Sc8N5 (R-3m, No. 166) was studied in DFT (r2SCAN), where its shear modulus equals 70 GPa and its Young's modulus equals 177 GPa.
Within DFT (r2SCAN), the (010) surface of Zn3TeS2 (Cc) is found to have an ionization energy of 5.86 eV.
The (100) surface plane of orthorhombic MgSiN2 (Pna2_1, No. 33) was studied in the study of adsorption in HSE06+D4 (starting from r2SCAN's structures), where its adsorption energy of O by HSE06+D4 equals 1.40 eV, its adsorption energy of S by HSE06+D4 equals -0.67 eV and its adsorption energy of O less that of S by HSE06+D4 equals 2.073 eV.
Co3Sn2Si (P1, No. 1) was studied in DFT (r2SCAN), where its volume equals 14.1 Å³ per atom.
As measured, CaNb2O6 (orthorhombic, Pbcn) has a density of 4.7 g/cm³ (single crystal, directly measured, not X-ray, direct density measurement). CaNb2O6 (P2_1/c, No. 14) was studied in DFT (r2SCAN), where its density equals 4.78 g/cm³, its energy above competing phases equals -31 meV/atom and its cohesive energy equals 6.68 eV/atom.
The (301) surface plane of SrAcRh (Pnma, No. 62) was studied in DFT (r2SCAN), where its surface energy equals 0.55 J/m².
Within hybrid DFT (HSE06), sinoite (Si2ON2) is found to have a complexity factor of the electrons in HSE06 of 1, an electron mass in HSE06, in the lightest direction of 0.44 mₑ, an electron mass in HSE06, in the heaviest direction of 0.51 mₑ, a least vertical distance from the electrons' band to the next, near its edge, in HSE06 of 1.22 eV, an assured complexity factor of the electrons in HSE06 of 1 and an assured density-of-states mass of the electrons in HSE06 of 0.47 mₑ.
Na2CdGe2Se6 (Cc, No. 9) was studied in DFT (r2SCAN), where its calculated least direct gap equals 1.94 eV.
Li2Ba2Se3 (R-3m) was studied in an optimally tuned hybrid (PBE-based), where its tuned share of exact exchange at short range equals 38.2 % and its spread of the Wannier function that it's tuned on equals 2.89 Å².
YGa31O48 (P1, No. 1) was studied in r2SCANh, where its calculated band gap equals 4.19 eV.
Within r2SCAN+U, orthorhombic Ni3(AsO4)2 is found to have an elongation of the equilibrium shape of 1.016, a flatness of the equilibrium shape of 1.06, a share of the equilibrium shape on its main form of face of 29 %, a mean surface energy of the equilibrium shape of 1.19 J/m², a formation energy of a 5 nm particle of -1.317 eV per atom and a sphericity of the equilibrium shape of 0.96.
CaAu2Cd5 (Immm) was studied in DFT (r2SCAN), where its density equals 9.25 g/cm³, its energy above competing phases equals 9 meV/atom, its cohesive energy equals 2.13 eV/atom and its states at Fermi level equals 0.38 per eV per atom.
Within DFT (r2SCAN), Ni6GaTe2 (I4mm) is found to have a density of 8.68 g/cm³, an energy above competing phases of 52 meV/atom, a cohesive energy of 4.12 eV/atom and a states at Fermi level of 0.52 per eV per atom.
The (100) surface plane of La5AuTe4 (I4/m, No. 87) was studied in r2SCAN+rVV10, where its surface energy equals 0.83 J/m².
Within RPBE, the (001) surface plane of SrRh2Ga3 (Cmcm, No. 63) is found to have an adsorption energy of CO by RPBE of -2.11 eV.
Within DFT (r2SCAN), the (115) surface of Y2NiAlGe5 (Amm2) (no spin) is found to have a surface energy of 1.19 J/m².
Within DFT (r2SCAN), Na2Mg2C12O12·2H2O (P2_1/c, No. 14) is found to have an elongation of the equilibrium shape of 1.4, a flatness of the equilibrium shape of 1.572, a share of the equilibrium shape on its main form of face of 36 %, a mean surface energy of the equilibrium shape of 0.39 J/m², a formation energy of a 5 nm particle of -1.194 eV per atom and a sphericity of the equilibrium shape of 0.84.
Within DFT (r2SCAN), pirquitasite (Ag2ZnSnS4) (I-4, No. 82) is found to have a calculated least direct gap of 0.95 eV.
Pt7Sn8ReS8 (P1, No. 1) was studied in hybrid DFT (HSE06), where its calculated band gap equals 0.53 eV.
Within r2SCAN+rVV10, FeB2 (Pnma) is found to have an elongation of the equilibrium shape of 1.08, a flatness of the equilibrium shape of 1.14, a share of the equilibrium shape on its main form of face of 22 %, a mean surface energy of the equilibrium shape of 3.403 J/m², a formation energy of a 5 nm particle of 0.033 eV per atom and a sphericity of the equilibrium shape of 0.95.
Ba5Sc6O14 (Cmc2_1, No. 36) was studied in DFT (r2SCAN), where its volume equals 18.4 Å³ per atom.
Ba2BiInS5 (Cmc21) was studied in an optimally tuned hybrid (PBE-based), where its tuned share of exact exchange at short range equals 24.4 % and its spread of the Wannier function that it's tuned on equals 2.47 Å².
The (100) surface plane of La3PBr3 (I4_132, No. 214) was studied in DFT (r2SCAN), where its adsorption energy of whole H2 in r2SCAN equals -0.19 eV.
Eu3Bi2S4F4 (I4/mmm, No. 139) was studied in r2SCAN+rVV10, where its volume equals 20.1 Å³ per atom.
Within hybrid DFT (HSE06), LiTlHPO3 (C2, No. 5) is found to have a calculated least direct gap of 5.28 eV.
Within DFT (r2SCAN), SrBi2Te4 (R-3m) is found to have a volume of 37.0 Å³ per atom.
Au3HfTe4 (P-43m, No. 215) was studied in r2SCAN+rVV10, where its formation energy equals -0.35 eV per atom.
LaNb2O6 (P-1, No. 2) was studied in DFT (r2SCAN), where its elongation of the equilibrium shape equals 1.42, its flatness of the equilibrium shape equals 1.044, its share of the equilibrium shape on its main form of face equals 20 %, its mean surface energy of the equilibrium shape equals 0.87 J/m², its formation energy of a 5 nm particle equals -3.060 eV per atom and its sphericity of the equilibrium shape equals 0.90.
Within DFT (r2SCAN), the (110) surface plane of half-Heusler LiGaSn is found to have a surface energy of 0.81 J/m².
Within a fit to the RPA's screening (on r2SCAN's bands), ordered Mg0.5Cd0.25Zn0.25O (I-42m, No. 121) is found to have an inverse range of the screening of 1.35 Å⁻¹.
KAgS (Pnma, No. 62) was studied in DFT (r2SCAN), where its shear modulus equals 6 GPa and its Young's modulus equals 17 GPa.
LiMn2N3 (Cmc21) was studied in DFT (r2SCAN), where its largest atomic moment equals 2.55 μB, its magnetisation equals 0.00 T, its size of the spin polarisation at Fermi level equals 0.00 % and its lead of parallel spins over the best other order equals -12 meV per magnetic atom.